{"compound": "amorphous Al2O3 with 7.2 OH per nm²", "system": "surface O atom (bonded to H and Al, and to Si of the adsorbate; level with the adsorbate-free surface's top heavy atom) beside intact adsorbed Si(nPr)Cl3, coverage 0.90 per nm²", "method": "PBEsol ΔSCF on r²SCAN+rVV10 geometries", "remark": "its lab check passed, but had no case like this; one small patch, and a learned potential made the glass; the surface is metastable, as it has a lower form; at best metastable, as a reacted form is lower; a bond of the surface opens", "oxygen 1s ionisation energy referred to the adsorbate-free surface's vacuum level after calibration against a single measured line [eV]": 538.71, "O 1s chemical shift referenced to the substrate's own O 1s line [eV]": 2.66}
{"compound": "dried amorphous SiO2, with strained, exposed Si and 1.4 free OH per nm²", "system": "surface O atom (bonded to Si, and to Si of the adsorbate; 0.1 Å below the adsorbate-free surface's top heavy atom) beside the adsorbed product of the step O-H* + SiMe3(NMe2) → O-SiMe3* + HNMe2, coverage 0.69 per nm²", "method": "HSE06 ΔSCF on r²SCAN+rVV10 geometries", "remark": "its lab check passed, but had no case like this; one small patch, and a learned potential made the glass; the surface is metastable, as it has a lower form; the product may have lower forms", "oxygen 1s ionisation energy referred to the adsorbate-free surface's vacuum level after calibration against a single measured line [eV]": 537.33, "O 1s chemical shift referenced to the substrate's own O 1s line [eV]": -0.83}
{"compound": "OH-terminated m-HfO2(-111) (terminal OH: 2.3 nm⁻², bridging OH: 2.3 nm⁻²)", "system": "O atom (bonded to C, and to Hf of the surface) of intact adsorbed CF3COOH, adsorbed at an areal density of 0.76/nm²", "method": "PBEsol ΔSCF on r²SCAN+rVV10 geometries", "remark": "its lab check passed, but had no case like this; at best metastable, as a reacted form is lower; a bond of the surface opens", "oxygen 1s ionisation energy referred to the adsorbate-free surface's vacuum level after calibration against a single measured line [eV]": 536.37, "O 1s chemical shift referenced to the substrate's own O 1s line [eV]": 1.02}